Crystal & Space group & System & Method & Remark & Result \\
\hline
Be/Ti co-doped rocksalt AlN with 4.17% Be and 4.17% Ti on the cation sites & - & zero external stress, random alloy modelled by one Al$_{44}$Be$_2$Ti$_2$N$_{48}$ SQS & r²SCAN & not checked against measurements & lattice parameter a 4.047 Å \\
Mg-doped layered hexagonal ZnS (50% of cation sites, layers held flat) & - & zero external stress, random alloy modelled by one Zn$_{24}$Mg$_{24}$S$_{48}$ SQS & r2SCAN+rVV10 & not checked against measurements & lattice parameter a 4.116 Å; unit-cell dimension along the c axis 5.477 Å \\
rock salt Al0.67Sc0.33N with Ca on 8.33% of the cation sites and Ti on 8.33% of the cation sites & - & stress-free, one quasi-random Al24Sc16Ti4Ca4N48 cell & GGA-PBEsol & not checked against measurements & lattice parameter a 4.298 Å \\
(111)-oriented rock-salt SrO/BaO superlattice & - & 2/2 cation-plane sequence, zero-stress R$\bar{3}$m structure, pseudocubic axis convention a ≤ b ≤ c & GGA-PBEsol & not checked against measurements & lattice parameter a 5.309 Å; lattice constant b 5.309 Å; length of lattice vector c 5.309 Å; unit-cell volume per formula unit (V/Z) 37.41 Å3; maximum deviation of the cell angles from 90° 0.2 deg \\
zb-GaN:Sr,Hf with Sr on 16.7% and Hf on 16.7% of cation sites & - & zero external stress, random alloy modelled by one Ga$_{32}$Sr$_8$Hf$_8$N$_{48}$ SQS & DFT-LDA & not checked against measurements & lattice parameter a 4.684 Å \\
Y-doped layered hexagonal Al$_{0.67}$Sc$_{0.33}$N (16.7% of cation sites, layers held flat) & - & +3% biaxial strain relative to the wurtzite phase's (0001) plane, one Al$_{24}$Sc$_{16}$Y$_8$N$_{48}$ SQS cell & r2SCAN+rVV10 & not checked against measurements & lattice parameter a 3.506 Å; unit-cell dimension along the c axis 4.515 Å \\
Sn-doped SrZrO$_3$ perovskite (2 Sn replacing Zr per 8 f.u.) & - & one quasi-random supercell, stress: none, space group: P21/m, pseudocubic axes: a ≤ b ≤ c & r2SCAN+rVV10 & not checked against measurements & lattice parameter a 4.083 Å; lattice constant b 4.085 Å; length of lattice vector c 4.086 Å; unit-cell volume per formula unit (V/Z) 68.16 Å3; average cation–anion–cation bond angle between linked octahedra 156.6 deg; maximum deviation of the cell angles from 90° 0.3 deg \\
zb-AlN:Ga,Y with Ga on 12.5% and Y on 12.5% of cation sites & - & zero external stress, random alloy modelled by one Al$_{36}$Ga$_6$Y$_6$N$_{48}$ SQS & GGA-PBEsol & not checked against measurements & lattice parameter a 4.495 Å \\
layered hexagonal (held flat) AlN with Zn on 8.33% of the cation sites and Ti on 8.33% of the cation sites & - & clamped to the wurtzite phase's (0001) plane at +2% biaxial strain, one quasi-random Al40Zn4Ti4N48 cell & GGA-PBEsol & not checked against measurements & lattice parameter a 3.207 Å; unit-cell dimension along the c axis 4.360 Å \\
Na-B co-doped wurtzite ZnO with 16.7% Na and 16.7% B on the cation sites & - & zero external stress, random alloy modelled by one Zn$_{32}$Na$_8$B$_8$O$_{48}$ SQS & HSE & not checked against measurements & lattice parameter a 3.228 Å; unit-cell dimension along the c axis 5.169 Å \\
SrHfO$_3$ perovskite, 2 K_Sr + 1 V_O per 8 f.u. & - & lowest-energy ordering sampled, stress-free Pm structure, pseudocubic axes labeled so that a ≤ b ≤ c & r2SCAN+rVV10 & not checked against measurements & lattice parameter a 4.082 Å; lattice constant b 4.088 Å; length of lattice vector c 4.092 Å; unit-cell volume per formula unit (V/Z) 68.27 Å3; average cation–anion–cation bond angle between linked octahedra 162.2 deg; maximum deviation of the cell angles from 90° 0.1 deg \\
Hf,C-codoped wurtzite Al$_{0.67}$Sc$_{0.33}$N with 8.33% of the cation sites occupied by Hf and 8.33% of the anion sites by C & - & zero external stress, random alloy modelled by one Al$_{28}$Sc$_{16}$Hf$_4$C$_4$N$_{44}$ SQS & r2SCAN+rVV10 & not checked against measurements & lattice parameter a 3.339 Å; unit-cell dimension along the c axis 4.925 Å \\
zinc blende AlN with In on 8.33% of the cation sites and Y on 8.33% of the cation sites & - & stress-free, one quasi-random Al40In4Y4N48 cell & r²SCAN & not checked against measurements & lattice parameter a 4.493 Å \\
polar Pca2₁ phase of HfO$_2$ with 12.5 cat.% Y and compensating vacancies on 3.12% of O sites, the Y filling adjacent cation planes perpendicular to b in turn & - & Hf$_{28}$Y$_4$O$_{62}$ supercell, zero stress & GGA-PBEsol & - & lattice parameter a 5.227 Å; b 5.066 Å; unit-cell dimension along the c axis 5.087 Å \\
Y-doped layered hexagonal AlN (8.33% of cation sites, layers held flat) & - & +2% biaxial strain relative to the wurtzite phase's (0001) plane, one Al$_{44}$Y$_4$N$_{48}$ SQS cell & r²SCAN & not checked against measurements & lattice parameter a 3.234 Å; unit-cell dimension along the c axis 4.420 Å \\
vacancy-compensated In-doped zinc-blende Zn$_{0.67}$Mg$_{0.33}$O (In on 4.17% and vacancies on 2.08% of cation sites) & - & zero external stress, random alloy modelled by one Zn$_{29}$Mg$_{16}$In$_2$O$_{48}$ SQS & r2SCAN+rVV10 & not checked against measurements & lattice parameter a 4.563 Å \\
rock salt Zn0.67Mg0.33O with S on 4.17% of the anion sites & - & zero external stress, random alloy modelled by one Zn$_{32}$Mg$_{16}$O$_{46}$S$_2$ SQS & r2SCAN+rVV10 & not checked against measurements & lattice parameter a 4.276 Å \\
perovskite BaZrO$_3$ with 1 Ga_Zr and 1 Nb_Zr substitutions in 8 formula units & - & lowest-energy configuration found, zero stress, space group C2/m, pseudocubic axes with a ≤ b ≤ c & r2SCAN+rVV10 & not checked against measurements; its symmetry isn't settled & lattice parameter a 4.148 Å; lattice constant b 4.148 Å; length of lattice vector c 4.175 Å; unit-cell volume per formula unit (V/Z) 71.84 Å3; average cation–anion–cation bond angle between linked octahedra 179.6 deg \\
hexagonal Be & P6$_3$/mmc & - & r²SCAN & - & lattice parameter a 2.263 Å; length of lattice vector c 3.570 Å \\
wurtzite ZnO with Mn on 4.17% of the cation sites & - & stress-free, one quasi-random Zn46Mn2O48 cell & r2SCAN+rVV10 & not checked against measurements & lattice parameter a 3.231 Å; unit-cell dimension along the c axis 5.204 Å \\
Cd-doped layered hexagonal ZnS (25% of cation sites, layers held flat) & - & zero external stress, random alloy modelled by one Zn$_{36}$Cd$_{12}$S$_{48}$ SQS & DFT-LDA & not checked against measurements & lattice parameter a 4.004 Å; unit-cell dimension along the c axis 5.630 Å \\
layered hexagonal AlN co-doped with 8.33 cat% B and 8.33 cat% Y, held flat & - & zero external stress, random alloy modelled by one Al$_{40}$B$_4$Y$_4$N$_{48}$ SQS & GGA-PBEsol & not checked against measurements & lattice parameter a 3.316 Å; unit-cell dimension along the c axis 4.279 Å \\
layered hexagonal AlN co-doped with 12.5 cat% Sr and 12.5 cat% Hf, held flat & - & zero external stress, random alloy modelled by one Al$_{36}$Sr$_6$Hf$_6$N$_{48}$ SQS & r2SCAN+rVV10 & not checked against measurements & lattice parameter a 3.512 Å; unit-cell dimension along the c axis 4.291 Å \\
layered hexagonal GaN co-doped with 16.7 cat% Mg and 16.7 cat% Hf, held flat & - & 0% biaxial strain relative to the wurtzite phase's (0001) plane, one Ga$_{32}$Mg$_8$Hf$_8$N$_{48}$ SQS cell & r²SCAN & not checked against measurements & lattice parameter a 3.285 Å; unit-cell dimension along the c axis 4.917 Å \\
(001)-oriented rock-salt MgO/ZnO superlattice & - & repeat unit of 2 then 2 cation planes, zero applied stress, space group P4/nmm, axes a ≤ b of the pseudocubic cell & GGA-PBEsol & not checked against measurements & lattice parameter a 4.244 Å; lattice constant b 4.244 Å; length of lattice vector c 4.235 Å; unit-cell volume per formula unit (V/Z) 19.07 Å3 \\
Li-Ta co-doped wurtzite GaN with 4.17% Li and 4.17% Ta on the cation sites & - & zero external stress, random alloy modelled by one Ga$_{44}$Li$_2$Ta$_2$N$_{48}$ SQS & GGA-PBEsol & not checked against measurements & lattice parameter a 3.198 Å; unit-cell dimension along the c axis 5.189 Å \\
Al-doped rutile TiO$_2$ with 2 Al replacing Ti and 1 O vacancy per 8 formula units & - & lowest-energy arrangement considered, (101) film with in-plane lattice parameters fixed to those of MoO$_2$, SG P1, axes as in ideal rutile & r2SCAN+rVV10 & not checked against measurements; the film keeps a shear from its dopants' order & lattice parameter a 4.614 Å; lattice constant b 4.849 Å; length of lattice vector c 2.911 Å \\
rock salt ZnO with Ce on 4.17% of the cation sites and compensating vacancies on 4.17% of the cation sites & - & stress-free, one quasi-random Zn44Ce2O48 cell & GGA-PBEsol & not checked against measurements & lattice parameter a 4.292 Å \\
polar Pca2₁ Hf$_{0.25}$Zr$_{0.75}$O$_2$ containing Sr on 6.25% of cation sites together with compensating O-site vacancies on 3.12% of O sites & - & zero external stress, random alloy modelled by one Zr$_{23}$Hf$_7$Sr$_2$O$_{62}$ SQS & DFT-LDA & not checked against measurements & lattice parameter a 5.227 Å; b 5.011 Å; unit-cell dimension along the c axis 5.073 Å \\